At the HISS level, a nitrogen dangling bond with three Ga neighbours plus an added F atom, near the interface of an Al<sub>2</sub>O<sub>3</sub> on Al<sub>0.25</sub>Ga<sub>0.75</sub>N(0001) stack (1.2 Å into the Al0.25Ga0.75N from interface 2, the N face, (000-1), of Al0.25Ga0.75N against Al2O3) (remark: one site in one model; a lower structure may be missing; the passivant doesn't stay bonded at the defect; the defect moves or rebonds away from this site; its depth differs with its charge; the same calculation in HSE06 missed its lab check) shows a defect transition level (0/-1) above E<sub>V</sub> of Al<sub>0.25</sub>Ga<sub>0.75</sub>N of 1.43 eV and a defect transition level (-1/-2) above E<sub>V</sub> of Al<sub>0.25</sub>Ga<sub>0.75</sub>N of 2.43 eV.
According to HISS, a Ga vacancy near the interface of Si3N4 on the polar faces of Al0.25Ga0.75N (3.9 Å into the Al0.25Ga0.75N from interface 2, the N face, (000-1), of Al0.25Ga0.75N against Si3N4, at a site bonded to 4 N) (remark: one site in one model; the same calculation in HSE06 missed its lab check) has a defect transition level (+1/0) above E<sub>V</sub> of Al<sub>0.25</sub>Ga<sub>0.75</sub>N of 1.53 eV.